First-principles data

A Ga atom (neighbours O at 1.82, 1.90, 1.98 and 2.25 Å; H at 1.67 Å; nearest metal Zn at 2.87 Å; 1.67 Å from the defect) at an O vacancy holding two H (charge 0; as two H on metals; the missing O was bonded to 2 Ga and 1 Zn; nearest metals Ga at 1.8 Å, Zn at 2.0 Å, Zn at 3.0 Å, Zn at 3.1 Å and Ga at 3.2 Å) in Ga-Zn-O in the amorphous phase (Ga:Zn at. ratio 1:1) was studied in HSE06 on r²SCAN geometries (remark: such values missed their lab check; a learned potential made the glass; includes a lasting rearrangement of the glass), where its ⁷¹Ga C_Q equals -16.7 MHz and its EFG tensor asymmetry equals 0.56.
gaseous AlC7H16N in the saturated vapor over solid Al2(C5H10N)2(Me)4 (C5H10N has SMILES [NH-]C1CCCC1) (crystal of discrete molecules, P41212, 4 f.u. per primitive cell) was studied in rev-vdW-DF2 (remark: this method missed its lab check on differences between like compounds; melting and decomposition are ignored; this method overstates metal-organics' vapor pressures, on average over tenfold; this functional's sublimation energies depend on the pseudopotentials), where its mole fraction at T(P_vap = 1 Torr) equals 3.3e-07.
Within rev-vdW-DF2, an ordered monolayer of the phosphonic acid C4H11O3P (R-PO(OH)2 → RPO3H* + H*, R = butyl, H* on a surface anion) on bare monoclinic ZrO2(001) (2.48 molecules per nm², 2 per cell) (remark: protons moved, so the layer isn't quite the equation's product; includes a rearrangement of the surface) is found to have a total number of gauche linkages in the tails of 0 per cell, an average number of bonds formed with the substrate of 4 per molecule and an average distance from the adsorbate's O to the surface Zr atoms it is bonded to of 2.27 Å.
a normal Si–Si bond plus one extra N atom near the interface of SiO2 with Si0.75Ge0.25(001) pseudomorphically strained to Si (in the Si0.75Ge0.25, 1.6 Å away from interface 1) was studied in HSE (remark: one site in one model; the defect moves or rebonds away from this site), where its net spin moment, q = +1 equals 0.00 Bohr magnetons, its nearest-neighbor distance of the N atom, to Si, charge state +1 equals 1.680 Å and its intrinsic atomic orbital charge, N atom, q = +1 equals -1.10 e.
The reaction AsH3(g) → AsH2* + H* (dissociative adsorption; AsH2 goes to the Ga atom and H to the As atom) at two bonded surface atoms (bare Ga and bare As) on clean GaAs(110), strained by −3.0% in its plane (1.27 nm² cell) was studied in transition-state theory on ωB97M-V//r²SCAN+rVV10 (remark: r2SCAN+rVV10 missed its lab check on barriers), where its log10 of the reaction rate per free site in s⁻¹ from the gas at 1 Torr and 400 °C equals -3.8, its log10 of the reaction rate per free site in s⁻¹ from the gas at 1 Torr and 550 °C equals -2.6, its log10 of the reaction rate per free site in s⁻¹ from the gas at 1 Torr and 700 °C equals -1.7, its common logarithm of the rate constant in s⁻¹ for the adsorbed reactant to cross the barrier at 400 °C equals 2.1, its common logarithm of the rate constant in s⁻¹ for the adsorbed reactant to cross the barrier at 550 °C equals 4.1 and its common logarithm of the rate constant in s⁻¹ for the adsorbed reactant to cross the barrier at 700 °C equals 5.5.
Within PBE0-D3(BJ) on r²SCAN+rVV10 geometries, the reaction Si-O + H2S → Si-SH + H-O of one molecule with one Si-O bond in porous organosilicate glass (SiCOH) with two methyl groups to three Si (modelled as Si27C18O45H54) (at one 1.61 Å bond picked for a low transition state, with the attacked Si bonded to 4 O, and the leaving O to 2 Si at an angle of 146° to the bond) (remark: barely checked against measurements; the glass is a bond-switching model; probably about 0.2 eV too low, to judge by coupled cluster on molecules) is found to have a transition state energy E_TS (referenced to the free gas and pristine glass) of 1.40 eV and an E_TS − E(lowest state of the molecule beside the bond) of 1.81 eV.
Within HSE06 on r²SCAN geometries, a Zn atom (bonded to 4 O at 1.96 to 2.10 Å) in amorphous In-Ga-Zn oxide (In:Ga:Zn = 2:1:2) (defect-free, quenched sample 5) (remark: such values missed their lab check; a learned potential made the glass) is found to have a C_Q(⁶⁷Zn) of -21.4 MHz.
the reaction Rh(acac)(cod)* → Rh(acac)* + cod* on Rh(211) precovered with 7.9 O per nm² (1.78 nm² cell, acac: acetylacetonate, cod: 1,5-cyclooctadiene) was studied in RPBE//rev-vdW-DF2 (remark: the surface itself rearranges; any barrier to entering the layer is left out; DFT didn't follow the whole path), where its apparent activation barrier, referenced to the gas-phase reactant equals 1.89 eV.
Within HSE, Se on Si's site next to interstitial Cl in diamond cubic Si (Fd-3m) (charge 0, spin 1/2, about Cs symmetry, nucleus: Si with 3 Si at 2.34 to 2.35 Å and 1 Se at 2.41 Å, 4.15 Å from the atom with the most spin) (remark: probably depends on the cell's size; sensitive to the k-mesh) is found to have a N↑ − N↓ in the atom's Voronoi cell of 0.058 electrons, a s-orbital spin population in the atom's PAW sphere of 0.001 electrons, a PAW-sphere p spin population of the atom of 0.016 electrons and a d-projected spin magnetization within the atom's PAW sphere of 0.001 electrons.
Within PBE0-D3(BJ)/SMD//B3LYP-D4, the aqueous cleavage of the Al-Sb bond of AlCl2(H2O)-SbH2 (a cluster model of AlSb) by HF (3 further explicit waters, etchant at 1 mol/L, a path on which the metal first binds the new group) (remark: this method missed its lab check; the change with temperature is unreliable; the metal has fewer neighbors than in many solids, so may react far more easily than its film; the metal may hold too few waters; ωB97M-V's barriers on metals are below measured ones) is found to have a base-10 logarithm of the per-bond Eyring rate in s⁻¹ at 80 °C and an etchant concentration of 1 mol L⁻¹ of 4.8.
Within r²SCAN+rVV10, a C atom (in C12H10Co2O6; bonded to O and Co; one of 5 alike) of reacted dicobalt hexacarbonyl tert-butylacetylene (rearranged) on p(2×1)-O/Mo(110) (0.5 ML, threefold hollow) (at a coverage of 0.55/nm²) (remark: other products may be lower) is found to have a d(C–O) of 1.14 Å, a d(C–Co) of 1.78 Å and a height relative to the topmost heavy atom of the surface before adsorption of 2.5 Å.
Within LAK on r²SCAN geometries, a Zn atom (bonded to 4 O; 2.83 Å from the defect) at an O vacancy with one H 2.0 Å away (charge -1; as H on metal; the missing O was bonded to 2 Ga and 2 Zn; the metals nearest to the vacant site are Ga at 1.5 Å, Zn at 1.6 Å, Ga at 2.0 Å, Zn at 2.7 Å and Zn at 2.8 Å) in Ga-Zn-O in the amorphous phase (Ga:Zn at. ratio 2:1) (remark: such values missed their lab check; a learned potential made the glass; metals trap two of the electrons) is found to have a C_Q(⁶⁷Zn) of 23.6 MHz.
Within r²SCAN+rVV10, the MgO(100)-supported Mg_6 cluster (bare support) (most favorable lying-down configuration) is found to have a min. d(Mg–Mg), intracluster of 2.98 Å, a distance to the nearest surface O atom of 2.20 Å, a μ_spin(cluster), Hirshfeld of 0.0 Bohr magnetons and a cluster–support adhesion energy, E_adh (gas-phase cluster fixed in the adsorbed geometry as reference, positive for binding) of 4.03 eV.
Within HSE06-D3//r²SCAN+rVV10, InMe3 adsorbed on β-Si3N4(0001) with 6.0 Si-H and 6.0 NH per nm² (adsorbed without dissociation, 0.67/nm²) (remark: not checked against measurements) is found to have a binding energy to the surface (negative if bound) of -0.93 eV.
An ordered monolayer of the phosphonic acid C11H25O3P (R-PO(OH)2 → RPO3H* + H*, R = undecyl, H* on a surface anion) on bare AlN(10-10) surface (Γ = 3.24 molecules nm⁻², 1/cell) was studied in rev-vdW-DF2 (remark: this kind of calculation missed its lab check; such changes were mostly too negative; protons moved, so the layer isn't quite the equation's product), where its vacuum level shift ΔE_vac on coating, excluding band bending equals 0.69 eV.
The reaction Si-F + H2S → Si-SH + HF of one molecule with one Si-F bond in FSG (SiOF) with 7 at.% F (modeled as Si36F8O68) (for a single 1.58 Å bond judged typical, the attacked silicon binding fluorine at 1.58 Å and three oxygen atoms at 1.60, 1.60 and 1.62 Å, the leaving fluorine binding 1 Si) was studied in PBE0-D3(BJ) on r²SCAN+rVV10 geometries (remark: the same calculation in r2SCAN+rVV10 missed its lab check on reaction energies; the glass is a bond-switching model), where its reaction energy ΔE (from the isolated molecule and bare glass, byproduct released as gas, negative if favorable) equals 0.82 eV.
Within r²SCAN, the Ir-C pair (Ir on Cu's site and interstitial C) in Cu (Fm-3m) (108-site supercell) is found to have a pair separation r(Ir–C) for the most stable structure identified of 1.89 Å.
Mo replacing Si (MoSi) in 3C-SiC (3C polytype, charge 0, spin 1, about Td symmetry, nucleus: Si with 4 C at 1.89 Å, 4.36 Å from the atom with the most spin, mean of 6 alike) was studied in DD-PBE0 on HSE06 geometries (remark: the isotropic part lacks core polarization), where its isotropic hyperfine interaction with the ²⁹Si nucleus equals -0.92 MHz and its ²⁹Si anisotropic hyperfine parameter b (with A∥ = a + 2b) equals -0.18 MHz.
Within harmonic transition-state theory on optB88-vdW//rev-vdW-DF2, the reaction IrCl(CO)3* → IrCl(CO)2* + CO* on Si-terminated IrSi(011) (axes b < a < c) precovered with 10.2 H per nm² (1.57 nm² cell) (remark: the same calculation in rev-vdW-DF2 missed its lab check on clean surfaces' barriers; the layer rearranges into a higher form than its reference, and a lower one may exist; may be too fast, as any rise to the separated fragments isn't counted) is found to have a log10 of the rate constant of the forward reaction in s⁻¹ at 200 °C of 12.3, a log10 of the rate constant of the forward reaction in s⁻¹ at 300 °C of 12.4, a log10 of the rate constant of the forward reaction in s⁻¹ at 400 °C of 12.4 and a log10 of the reactive sticking coefficient at 300 °C, neglecting site blocking by the layer of 0.0.
Within DD-RSH-CAM, Pb on Mg's site in MgZnO2 (Pmc21) (an ordered alloy) is found to have a shortest Pb–O bond length, q = +2 of 2.03 Å, a Pb off-site displacement, q = +2 of 0.06 Å, a shortest Pb–O bond length, q = +1 of 2.16 Å, a Pb off-site displacement, q = +1 of 0.02 Å, a shortest Pb–O bond length, q = 0 of 2.24 Å and a Pb off-site displacement, q = 0 of 0.16 Å.
Pd replacing Ge (PdGe) in α-quartz GeO2 was studied in r²SCAN with HSE06 band edges, where its ZPL energy for hole capture by the -1 charge state equals 3.18 eV, its E_rel (h⁺ capture at q = -1) equals 0.94 eV, its average phonon energy ⟨ħω⟩ for hole trapping at a defect of charge -1 equals 56 meV, its ΔE_b (classical, nonradiative hole capture, q = -1) equals 1.34 eV and its PL FWHM (300 K, hole capture, initial charge -1) equals 0.60 eV.
B replacing Si adjacent to an O antisite on the N site (BSi–ON) in sinoite (Si2N2O) (charge -1, spin 1/2, about C1 symmetry, nucleus: O with 2 Si at 1.60 to 1.64 Å, 2.92 Å from the atom with the most spin) was studied in HSE (remark: this charge is never the stable one), where its ¹⁷O hyperfine coupling (A_xx + A_yy + A_zz)/3 equals -51.6 MHz, its electron–nuclear dipolar coupling constant T for ¹⁷O (A∥ = A_iso + 2T) equals -8.22 MHz, its nuclear quadrupole coupling constant of ¹⁷O equals -5.15 MHz, its asymmetry parameter of the electric-field-gradient (EFG) tensor equals 0.57, its N↑ − N↓ in the atom's Voronoi cell equals 0.073 electrons and its s-orbital spin population in the atom's PAW sphere equals 0.006 electrons.
Si replacing Hf adjacent to W replacing Hf (SiHf–WHf) in ZrHfO4 (Pc) (polar orthorhombic phase, Hf and Zr in alternate (001) planes, charge 0, spin 1, about C1 symmetry, nucleus: Zr with 7 O at 2.11 to 2.30 Å, 3.36 Å from the atom with the most spin) was studied in r²SCAN on HSE06 geometries (remark: not checked against measurements), where its quadrupolar coupling constant of ⁹¹Zr equals -40.5 MHz.
Within r²SCAN, an O atom (bonded to 3 In at 2.06 to 2.13 Å) in In-Zn-O in the amorphous phase (In:Zn at. ratio 5:1) (defect-free, melt-quenched sample 7) (remark: such values missed their lab check; a learned potential made the glass) is found to have a ¹⁷O quadrupole coupling C_Q (eQV_zz/h) of 4.88 MHz and an EFG tensor asymmetry of 0.62.
Cleavage on the (01-12) plane of Y (P63/mmc) (cut between atomic planes 1.42 Å apart) was studied in PBEsol on rescaled r²SCAN geometries (remark: not checked against measurements), where its ideal work of separation to form two surfaces relaxed with (1×1) periodicity equals 2.26 J m-2, its unrelaxed cleavage energy (total for both faces) equals 2.35 J m-2 and its peak cohesive stress in unrelaxed cleavage, approximated by the stress at r2SCAN's peak-stress opening equals 9.36 GPa.
Ti replacing Ga (TiGa) in GaP (charge 0, spin 1/2, about D2 symmetry, nucleus: Ti with 4 P at 2.42 to 2.43 Å, part of the defect and with the most spin) was studied in HSE (remark: transition-metal guests' couplings missed their lab check; much of the isotropic part may be the PAW potential's error; the orbital term is left out, and may be large), where its principal value of A(⁴⁷Ti) with the smallest magnitude equals 5.49 MHz, its ⁴⁷Ti principal hyperfine coupling constant (intermediate in magnitude) equals 18.1 MHz, its ⁴⁷Ti principal hyperfine coupling constant (largest in magnitude) equals 52.0 MHz and its core spin-polarisation contribution to the ⁴⁷Ti Fermi contact term equals 52.4 MHz.
Within RPBE, W at the Rh/TaN coincidence phase boundary, (111) plane of Rh against the N-terminated (0001) plane of WC-type TaN (1 solute per 1.00 nm², 16:13 surface unit cell match, twist angle 13.9°, TaN strain 1.5% and 1.5%) (remark: not checked against measurements; an idealized interface, with no sites tried inside the TaN) is found to have a lowest segregation energy, referenced to a substitutional site in bulk Rh (negative values favour segregation) of -0.27 eV.
A Ga atom (bonded to 5 O at 1.84 to 2.06 Å) in amorphous In-Ga oxide (In:Ga = 2:1) (defect-free, quenched sample 6) was studied in HSE06 on r²SCAN geometries (remark: such values missed their lab check; a learned potential made the glass), where its ⁷¹Ga C_Q equals 14.1 MHz.
H3PO4-mediated Ta–O bond scission in the Ta2O5 model cluster TaO(OH)2-OTaO(OH)2 in water (microsolvated by 2 extra waters, 1 mol/L etchant, metal binds the entering ligand first) was studied in ωB97M-V/C-PCM//B3LYP-D4 (remark: this method missed its lab check; the change with temperature is unreliable; a lower path may exist; the metal has fewer neighbors than in many solids, so may react far more easily than its film; the metal may hold too few waters; ωB97M-V's barriers on metals are below measured ones; forms with a further bridge, which can be much lower, were left out), where its base-10 logarithm of the per-bond Eyring rate in s⁻¹ at 80 °C and an etchant concentration of 1 mol L⁻¹ equals -1.0 and its base-10 logarithm of the per-bond Eyring rate in s⁻¹ at 160 °C and an etchant concentration of 1 mol L⁻¹ equals 1.6.
The reaction Nb-O + HBr → Nb-Br + H-O of one molecule with one Nb-O bond in glassy Nb2O5 (site selected as typical, Nb–O distance 1.91 Å, first shell of 5 O for the attacked Nb and 2 Nb for the leaving O, Nb–O–Nb = 151°) was studied in r²SCAN+rVV10 (remark: a learned potential made the glass; other bonds change too; the molecule splits at another bond first; the attacked bond doesn't fully break), where its ZPE(products) − ZPE(free reactant molecule) − ZPE(empty glass) equals 0.15 eV.
a parallel bilayer of GaS in AbbA BccB stacking (under a vertical pressure of 8 GPa, sites lettered from the bottom, anions in capitals) was studied in LDA (remark: not checked against measurements), where its calculated energy band gap equals 1.47 eV.
The band of the Si-O stretch of OH bonded to In and Si (one mode per cell) at the reacting site after the step In-O-H* + HfCl4 → In-O-HfCl3* + HCl (earlier: InMe3 binds at O-H and loses Me as CH4, then H2O replaces the grafted group's Me with OH, releasing CH4 (twice)) on α-cristobalite SiO2(101) with a single-silanol density of 4.9 nm⁻² (cell covering 1.6 square nanometres) was studied in GGA-PBEsol (remark: not checked against measurements; another conformer than in r2SCAN+rVV10; the product may have lower forms), where its surface-normal component of the infrared intensity per cell equals 91 km/mol.